{"compound": "tetragonal TiWCu", "space_group": "P4/nmm, no. 129", "method": "r2SCAN+D3(BJ)", "DOS within ~0.4 eV of E_F [states/eV per atom]": 0.507}
{"compound": "monoclinic Sc6GeS5", "space_group": "C2/m, no. 12", "system": "P_S center (site 3 of 3), 1 out of 20", "method": "r2SCAN+rVV10", "DOS within ~0.4 eV of E_F [states/eV per atom]": 0.422}
{"compound": "tetragonal CaRu2P2", "space_group": "I4/mmm, no. 139", "system": "Sr_Ca center, 1 out of 5", "method": "r2SCAN", "DOS within ~0.4 eV of E_F [states/eV per atom]": 0.286}
{"compound": "tetragonal IrPdNi4Ge4Si2", "space_group": "I4mm, no. 107", "method": "r2SCAN+rVV10", "DOS within ~0.4 eV of E_F [states/eV per atom]": 0.450, "excess enthalpy over a mechanical mixture of P4mm PdNi2Ge2Si and P4mm IrNi2Ge2Si [meV/atom]": -3.960}
{"compound": "Ba2Pt5Ga4", "space_group": "Fmmm", "system": "neutral Pt vacancy (site 1 of 3), 33-atom cell", "method": "r2SCAN", "DOS within ~0.4 eV of E_F [states/eV per atom]": 0.381}
{"compound": "trigonal HfPdTe4", "space_group": "P-3m1, no. 164", "system": "Cl_Te center (next to 3 Pd), 1 out of 16", "method": "LDA", "DOS within ~0.4 eV of E_F [states/eV per atom]": 0.423}
{"compound": "monoclinic ordered Ge1.5Si3.5C", "space_group": "Cm, no. 8", "method": "r2SCAN", "DOS within ~0.4 eV of E_F [states/eV per atom]": 0.051}
{"compound": "1T-palladium ditelluride", "system": "Ag_Pd center, 1 out of 9", "method": "PBEsol", "DOS within ~0.4 eV of E_F [states/eV per atom]": 0.488}